Formula, Case, Functional, Remark, WF of the uncoated surface [eV]
bare (0001) surface of θ-TaN ending in an Ta layer, "ordered monolayer of the phosphonic acid C8H19O3P (R-PO(OH)2 → RPO3H* + ½ H2, R = octyl), grafting density 4.48 molecules/nm², 1 per simulation cell", r2SCAN+rVV10 on rev-vdW-DF2 geometries, not checked against measurements, 5.25